formula & case & theory & remark & relative enthalpy ΔH at 298 K (isolated reactants taken as zero) [kJ/mol] \\
\hline
the product complex of the gas-phase ligand exchange RuF5 + Al(CH3)2Cl → RuClF4 + Al(CH3)2F & quartet & ωB97M-V//ωB97X-D3(BJ) & not checked against measurements & -245.3 \\
Ta(CH$_3$)$_3$Cl$_2$···HBr precursor complex on the gas-phase protolysis pathway to Ta(CH$_3$)$_2$BrCl$_2$ + CH$_4$ & total electron spin 0 & ωB97M-V//ωB97X-D3(BJ) & not checked against measurements & -10.8 \\
the product complex of the gas-phase protolysis Rh(MeCp)(chd) + CH3OH → Rh(CH3O)(chd) + MeCpH & singlet; MeCpH: 1-methylcyclopentadiene, chd: 1,3-cyclohexadiene & ωB97M-V//ωB97X-D3(BJ) & not checked against measurements & 93.9 \\
entrance-channel complex of the protolysis HfF$_4$(g) + CH$_3$C(O)OH(g) → Hf(CH$_3$C(O)O)F$_3$(g) + HF(g) & total electron spin 0 & ωB97M-V//ωB97X-D3(BJ) & not checked against measurements & -108.2 \\
product complex of the gas-phase abstraction Rh(Me-amd)(CO)2 + F → Rh(CH3NC(CH3)NCH2)(CO)2 + HF & doublet; Me-amd: N,N'-dimethylacetamidinate & r2SCAN-D4//ωB97X-D3(BJ) & not checked against measurements & -266.7 \\
reactant complex of the gas-phase protolysis Si(CH3)2(N(CH3)2)(OCH3) + CH3OH → Si(CH3)(N(CH3)2)(OCH3)2 + CH4 & total electron spin 0 & PBE0-D3(BJ)//ωB97X-D3(BJ) & not checked against measurements & -25.6 \\
product complex of the gas-phase ligand exchange Ni(dmap)2 + Si2H6 → NiH(dmap) + CH3N(CH3)CH2CH(CH3)OSiH2SiH3 & singlet; dmap: 1-dimethylamino-2-propoxide & PW6B95-D3(BJ)//ωB97X-D3(BJ) & not checked against measurements & -19.2 \\
the reactant complex of the gas-phase oxidative addition Ir(acac)(cod) + N2H4 → Ir(acac)(NH2)2(cod) & singlet; acac: acetylacetonate, cod: 1,5-cyclooctadiene & PBE0-D3(BJ)//ωB97X-D3(BJ) & not checked against measurements & -17.3 \\